Relaxed structures from a DFT study of the step NMe2* + H* → HNMe2 (earlier: HNMe2 dissociates at a bond to H) on bare Mo(110)

They can include metastable forms, forms that only their symmetry keeps from distorting, and reference structures, such as a clean host or a free molecule. Many lattices were held, and may come from another functional. Learned potentials proposed many of the starting structures, and made any amorphous part.

A slab (2 C, 7 H, 64 Mo and 1 N atoms), relaxed in r2SCAN+rVV10 with the first 32 atoms held:
74
Lattice="10.8912 0 0 -3.6304 10.2683 0 0 0 20" pbc="T T F"
Mo 0.908 1.284 4.75
Mo 3.63 1.284 4.75
Mo 6.353 1.284 4.75
Mo 9.076 1.284 4.75
Mo 0 3.851 4.75
Mo 2.723 3.851 4.75
Mo 5.446 3.851 4.75
Mo 8.168 3.851 4.75
Mo -0.908 6.418 4.75
Mo 1.815 6.418 4.75
Mo 4.538 6.418 4.75
Mo 7.261 6.418 4.75
Mo -1.815 8.985 4.75
Mo 0.908 8.985 4.75
Mo 3.63 8.985 4.75
Mo 6.353 8.985 4.75
Mo 0 0 6.973
Mo 2.723 0 6.973
Mo 5.446 0 6.973
Mo 8.168 0 6.973
Mo -0.908 2.567 6.973
Mo 1.815 2.567 6.973
Mo 4.538 2.567 6.973
Mo 7.261 2.567 6.973
Mo -1.815 5.134 6.973
Mo 0.908 5.134 6.973
Mo 3.63 5.134 6.973
Mo 6.353 5.134 6.973
Mo -2.723 7.701 6.973
Mo 0 7.701 6.973
Mo 2.723 7.701 6.973
Mo 5.446 7.701 6.973
Mo 0.893 1.283 9.195
Mo 3.613 1.294 9.21
Mo 6.35 1.295 9.205
Mo 9.077 1.284 9.196
Mo 0.008 3.837 9.202
Mo 2.731 3.838 9.217
Mo 8.171 3.846 9.204
Mo 5.46 3.851 9.201
Mo -0.91 6.417 9.198
Mo 1.812 6.418 9.185
Mo 4.536 6.421 9.205
Mo 7.262 6.425 9.204
Mo -1.815 8.981 9.208
Mo 0.909 8.985 9.188
Mo 3.633 8.985 9.197
Mo 6.349 8.983 9.208
Mo 8.165 0.008 11.326
Mo 10.876 0.012 11.321
Mo -0.883 2.559 11.327
Mo 7.256 2.556 11.343
Mo -1.806 5.124 11.32
Mo 0.883 5.149 11.316
Mo 6.352 5.14 11.341
Mo 3.601 5.187 11.29
Mo 0.013 7.689 11.319
Mo 2.706 7.721 11.322
Mo 5.457 7.701 11.331
Mo 8.148 7.689 11.323
Mo -0.908 10.246 11.291
Mo 1.836 10.254 11.31
Mo 4.514 2.513 11.44
Mo 1.833 2.623 11.427
H 5.986 3.47 12.469
N 3.162 2.578 13.174
H 3.022 0.458 13.511
H 3.315 4.702 13.494
C 3.111 1.41 14.064
C 3.231 3.753 14.053
H 4.029 1.326 14.662
H 2.246 1.473 14.738
H 4.105 3.69 14.716
H 2.322 3.849 14.663

A slab (2 C, 7 H, 64 Mo and 1 N atoms), relaxed in rev-vdW-DF2 with the first 32 atoms held:
74
Lattice="10.8912 0 0 -3.6304 10.2683 0 0 0 20" pbc="T T F"
Mo 0.908 1.284 4.75
Mo 3.63 1.284 4.75
Mo 6.353 1.284 4.75
Mo 9.076 1.284 4.75
Mo 0 3.851 4.75
Mo 2.723 3.851 4.75
Mo 5.446 3.851 4.75
Mo 8.168 3.851 4.75
Mo -0.908 6.418 4.75
Mo 1.815 6.418 4.75
Mo 4.538 6.418 4.75
Mo 7.261 6.418 4.75
Mo -1.815 8.985 4.75
Mo 0.908 8.985 4.75
Mo 3.63 8.985 4.75
Mo 6.353 8.985 4.75
Mo 0 0 6.973
Mo 2.723 0 6.973
Mo 5.446 0 6.973
Mo 8.168 0 6.973
Mo -0.908 2.567 6.973
Mo 1.815 2.567 6.973
Mo 4.538 2.567 6.973
Mo 7.261 2.567 6.973
Mo -1.815 5.134 6.973
Mo 0.908 5.134 6.973
Mo 3.63 5.134 6.973
Mo 6.353 5.134 6.973
Mo -2.723 7.701 6.973
Mo 0 7.701 6.973
Mo 2.723 7.701 6.973
Mo 5.446 7.701 6.973
Mo 0.893 1.285 9.19
Mo 3.612 1.295 9.205
Mo 6.349 1.295 9.2
Mo 9.076 1.284 9.191
Mo 0.008 3.836 9.197
Mo 2.732 3.836 9.212
Mo 5.46 3.85 9.196
Mo 8.172 3.846 9.199
Mo -0.911 6.417 9.193
Mo 1.812 6.419 9.181
Mo 4.537 6.422 9.2
Mo 7.261 6.425 9.198
Mo -1.815 8.981 9.202
Mo 0.909 8.985 9.183
Mo 3.634 8.985 9.192
Mo 6.35 8.984 9.203
Mo 8.164 0.006 11.32
Mo 10.877 0.011 11.314
Mo -0.882 2.56 11.324
Mo 7.261 2.552 11.335
Mo -1.807 5.125 11.313
Mo 0.884 5.149 11.31
Mo 6.351 5.141 11.334
Mo 3.605 5.186 11.28
Mo 0.012 7.689 11.314
Mo 2.707 7.722 11.317
Mo 5.456 7.701 11.325
Mo 8.149 7.688 11.318
Mo -0.911 10.247 11.282
Mo 1.833 10.256 11.303
Mo 4.514 2.513 11.436
Mo 1.829 2.627 11.419
H 5.988 3.464 12.472
N 3.159 2.579 13.169
H 3.027 0.447 13.499
H 3.305 4.715 13.481
C 3.227 3.759 14.049
C 3.106 1.406 14.06
H 4.026 1.324 14.671
H 2.228 1.465 14.732
H 4.11 3.701 14.715
H 2.312 3.854 14.667

A slab (2 C, 7 H, 64 Mo and 1 N atoms), relaxed in PBEsol with the first 32 atoms held:
74
Lattice="10.8912 0 0 -3.6304 10.2683 0 0 0 20" pbc="T T F"
Mo 0.908 1.284 4.75
Mo 3.63 1.284 4.75
Mo 6.353 1.284 4.75
Mo 9.076 1.284 4.75
Mo 0 3.851 4.75
Mo 2.723 3.851 4.75
Mo 5.446 3.851 4.75
Mo 8.168 3.851 4.75
Mo -0.908 6.418 4.75
Mo 1.815 6.418 4.75
Mo 4.538 6.418 4.75
Mo 7.261 6.418 4.75
Mo -1.815 8.985 4.75
Mo 0.908 8.985 4.75
Mo 3.63 8.985 4.75
Mo 6.353 8.985 4.75
Mo 0 0 6.973
Mo 2.723 0 6.973
Mo 5.446 0 6.973
Mo 8.168 0 6.973
Mo -0.908 2.567 6.973
Mo 1.815 2.567 6.973
Mo 4.538 2.567 6.973
Mo 7.261 2.567 6.973
Mo -1.815 5.134 6.973
Mo 0.908 5.134 6.973
Mo 3.63 5.134 6.973
Mo 6.353 5.134 6.973
Mo -2.723 7.701 6.973
Mo 0 7.701 6.973
Mo 2.723 7.701 6.973
Mo 5.446 7.701 6.973
Mo 0.893 1.283 9.167
Mo 3.612 1.293 9.179
Mo 6.349 1.295 9.177
Mo 9.076 1.284 9.168
Mo 0.008 3.837 9.173
Mo 2.732 3.838 9.187
Mo 8.171 3.846 9.176
Mo 5.459 3.852 9.171
Mo -0.91 6.416 9.17
Mo 1.813 6.418 9.159
Mo 4.537 6.422 9.177
Mo 7.262 6.425 9.174
Mo -1.815 8.981 9.18
Mo 0.908 8.985 9.161
Mo 3.633 8.985 9.169
Mo 6.35 8.984 9.18
Mo 3.606 5.184 11.235
Mo -0.911 10.249 11.234
Mo 8.163 0.006 11.265
Mo 10.874 0.009 11.26
Mo -0.881 2.56 11.268
Mo 7.258 2.552 11.28
Mo -1.805 5.125 11.259
Mo 0.886 5.149 11.257
Mo 6.353 5.141 11.279
Mo 0.012 7.688 11.26
Mo 2.707 7.721 11.263
Mo 5.455 7.702 11.271
Mo 8.149 7.688 11.263
Mo 1.833 10.254 11.25
Mo 4.512 2.515 11.374
Mo 1.831 2.627 11.359
H 5.977 3.468 12.386
N 3.159 2.578 13.085
H 3.066 0.444 13.403
H 3.263 4.716 13.391
C 3.11 1.411 13.967
C 3.215 3.75 13.96
H 4.024 1.339 14.593
H 2.22 1.448 14.627
H 4.108 3.712 14.617
H 2.305 3.833 14.588
